Simulation summary

compound	symmetry	system	method	Seebeck coefficient with 10¹⁹ electrons per cm³ at 300 K by AMSET [μV/K]	peak power factor with electrons at 300 K by AMSET [μW/(cm K²)]	peak power factor with electrons at 300 K by AMSET along the best axis [μW/(cm K²)]	ratio of the best axis's peak power factor with electrons at 300 K by AMSET to the worst axis's at that doping	peak figure of merit with electrons at 300 K for an assumed lattice
Zn₂AuInTe₄	Pc, monoclinic	temperature: 300, bands: hse06, carriers: electrons, doping: 19	AMSET without the carriers' screening of phonons (r2SCAN's bands fitted to HSE06's, with spin-orbit coupling)	-70	5.0	5.7	1.3	0.13
double perovskite Cs₂CuSbCl₆	-	temperature: 300, bands: hse06, carriers: electrons, doping: 19	AMSET without the carriers' screening of phonons (r2SCAN's bands fitted to HSE06's, with spin-orbit coupling)	-271	3.8	3.8	1.0	0.10
InGa₃O₆	R3̄, rhombohedral	temperature: 300, bands: hse06, carriers: electrons, doping: 19	AMSET (r2SCAN's bands fitted to HSE06's, with spin-orbit coupling)	-105	3.9	3.9	1.0	0.11
Mg₂ZnSbAs	P3m1, trigonal	temperature: 300, bands: hse06, carriers: electrons, doping: 19	AMSET without the carriers' screening of phonons (r2SCAN's bands fitted to HSE06's, with spin-orbit coupling)	-233	21.3	21.9	1.1	0.45
Sr₂AuSb	Fm3̄m, cubic	temperature: 300, bands: hse06, carriers: electrons, doping: 19	AMSET without the carriers' screening of phonons (r2SCAN's bands fitted to HSE06's, with spin-orbit coupling)	-254	61.8	61.8	1.0	0.68
Tl₂SeS	P4/mbm, tetragonal	temperature: 300, bands: hse06, carriers: electrons, doping: 19	AMSET without the carriers' screening of phonons (r2SCAN's bands fitted to HSE06's, with spin-orbit coupling)	-250	7.7	10.3	1.6	0.19
BaMg₂BiSb	P3m1, trigonal	temperature: 300, bands: hse06, carriers: electrons, doping: 19	AMSET (r2SCAN's bands fitted to HSE06's, with spin-orbit coupling)	-315	44.3	61.6	6.4	0.78
PdSeS	P2₁2₁2₁, orthorhombic	temperature: 300, bands: hse06, carriers: electrons, doping: 19	AMSET without the carriers' screening of phonons (r2SCAN's bands fitted to HSE06's, with spin-orbit coupling)	-330	39.1	61.0	3.4	0.81
Mg₃Sb₂	I4̄2d, tetragonal	temperature: 300, bands: hse06, carriers: electrons, doping: 19	AMSET without the carriers' screening of phonons (r2SCAN's bands fitted to HSE06's, with spin-orbit coupling)	-221	10.0	10.8	1.3	0.21
SrZn₂Sb₂	Pnma, orthorhombic	temperature: 300, bands: hse06, carriers: electrons, doping: 19	AMSET without the carriers' screening of phonons (r2SCAN's bands fitted to HSE06's, with spin-orbit coupling)	-276	26.5	42.4	2.6	0.50